Zn6NbSc2 (P6/mmm) was studied in r2SCAN, where its EFG Vzz (Sc) equals -3.35 ×10²¹ V/m², its ηQ(Sc) equals 0.00, its magnitude of CQ(Sc) equals 17.8 MHz, its highest zero-field quadrupole resonance frequency of the Sc nuclei equals 3.82 MHz, its EFG Vzz (Nb) equals -13.9 ×10²¹ V/m² and its ηQ(Nb) equals 0.00.
NiBr2F8 (P-1) was studied in r2SCAN+rVV10, where its EFG Vzz (Ni) equals 5.52 ×10²¹ V/m², its ηQ(Ni) equals 0.60, its magnitude of CQ(Ni) equals 21.6 MHz, its highest zero-field quadrupole resonance frequency of the Ni nuclei equals 11.4 MHz, its EFG Vzz (Br) equals -158 ×10²¹ V/m² and its ηQ(Br) equals 0.05.
PtLa4Se2S (P2/m) was studied in r2SCAN+rVV10, where its EFG Vzz (S) equals 0.95 ×10²¹ V/m², its ηQ(S) equals 0.35, its magnitude of CQ(S) equals 1.59 MHz and its highest zero-field quadrupole resonance frequency of the S nuclei equals 0.810 MHz.
Ru2ZrSc3 (P4/mmm) was studied in r2SCAN, where its EFG Vzz (Zr) equals -1.16 ×10²¹ V/m², its ηQ(Zr) equals 0.00, its magnitude of CQ(Zr) equals 4.92 MHz, its highest zero-field quadrupole resonance frequency of the Zr nuclei equals 1.48 MHz, its EFG Vzz (Ru) equals 2.72 ×10²¹ V/m² and its ηQ(Ru) equals 0.00.
Within r2SCAN, PuThS4 (P4/mmm) is found to have an EFG Vzz (Th) of 3.67 ×10²¹ V/m², a ηQ(Th) of 0.59, a magnitude of CQ(Th) of 276 MHz, a highest zero-field quadrupole resonance frequency of the Th nuclei of 78.0 MHz, an EFG Vzz (S) of -2.28 ×10²¹ V/m² and a ηQ(S) of 0.36.
InLuO3 (Pnma) was studied in r2SCAN, where its EFG Vzz (Lu) equals -26.4 ×10²¹ V/m², its ηQ(Lu) equals 0.90, its magnitude of CQ(Lu) equals 2226 MHz, its highest zero-field quadrupole resonance frequency of the Lu nuclei equals 436 MHz, its EFG Vzz (In) equals 8.00 ×10²¹ V/m² and its ηQ(In) equals 0.51.
Within r2SCAN, Al2Ca3 (C2/c) is found to have an EFG Vzz (Al) of -1.66 ×10²¹ V/m², a ηQ(Al) of 0.89, a magnitude of CQ(Al) of 5.89 MHz and a highest zero-field quadrupole resonance frequency of the Al nuclei of 1.59 MHz.
Zn3Cu4Ti2 (P-3m1) was studied in r2SCAN, where its EFG Vzz (Ti) equals 0.48 ×10²¹ V/m², its ηQ(Ti) equals 0.00, its magnitude of CQ(Ti) equals 2.85 MHz and its highest zero-field quadrupole resonance frequency of the Ti nuclei equals 0.611 MHz.
Pt2Pd6Sb (Immm) was studied in r2SCAN, where its EFG Vzz (Sb) equals 5.26 ×10²¹ V/m², its ηQ(Sb) equals 0.33, its magnitude of CQ(Sb) equals 69.1 MHz and its highest zero-field quadrupole resonance frequency of the Sb nuclei equals 20.3 MHz.
Ni6GaGe (Fm-3m) was studied in r2SCAN, where its EFG Vzz (Ni) equals -3.15 ×10²¹ V/m², its ηQ(Ni) equals 0.59, its magnitude of CQ(Ni) equals 12.3 MHz, its highest zero-field quadrupole resonance frequency of the Ni nuclei equals 6.51 MHz, its EFG Vzz (Ga) equals 0.00 ×10²¹ V/m² and its EFG Vzz (Ge) equals 0.00 ×10²¹ V/m².
Within r2SCAN, CrMgB4 (I-4m2) is found to have an EFG Vzz (Mg) of -0.21 ×10²¹ V/m², a ηQ(Mg) of 0.02, a magnitude of CQ(Mg) of 1.01 MHz, a highest zero-field quadrupole resonance frequency of the Mg nuclei of 0.302 MHz, an EFG Vzz (Cr) of -3.25 ×10²¹ V/m² and a ηQ(Cr) of 0.74.
C18H24N2O4Pd (P-1) was studied in r2SCAN+rVV10, where its EFG Vzz (N) equals -3.84 ×10²¹ V/m², its ηQ(N) equals 0.36, its magnitude of CQ(N) equals 1.90 MHz and its highest zero-field quadrupole resonance frequency of the N nuclei equals 1.59 MHz.
KFeMo2O8 (C2/c) was studied in r2SCAN+U, where its EFG Vzz (K) equals -1.40 ×10²¹ V/m², its ηQ(K) equals 0.30, its magnitude of CQ(K) equals 2.04 MHz, its highest zero-field quadrupole resonance frequency of the K nuclei equals 1.04 MHz, its EFG Vzz (Fe) equals 0.97 ×10²¹ V/m² and its ηQ(Fe) equals 0.70.
PdRhMg3 (Cmcm) was studied in r2SCAN, where its EFG Vzz (Rh) equals 0.53 ×10²¹ V/m², its ηQ(Rh) equals 0.47, its EFG Vzz (Pd) equals 1.71 ×10²¹ V/m², its ηQ(Pd) equals 0.17, its magnitude of CQ(Pd) equals 27.4 MHz and its highest zero-field quadrupole resonance frequency of the Pd nuclei equals 8.16 MHz.
Within r2SCAN+rVV10, beryllium phosphinate (P41212) is found to have an EFG Vzz (Be) of 0.062 ×10²¹ V/m², a ηQ(Be) of 0.92, a magnitude of CQ(Be) of 0.080 MHz, a highest zero-field quadrupole resonance frequency of the Be nuclei of 0.045 MHz, an EFG Vzz (P) of -2.19 ×10²¹ V/m² and a ηQ(P) of 0.54.
Within r2SCAN, CrMo4V (P4/mmm) is found to have an EFG Vzz (V) of 0.26 ×10²¹ V/m², a ηQ(V) of 0.00, a magnitude of CQ(V) of 0.326 MHz, a highest zero-field quadrupole resonance frequency of the V nuclei of 0.070 MHz, an EFG Vzz (Cr) of -1.36 ×10²¹ V/m² and a ηQ(Cr) of 0.00.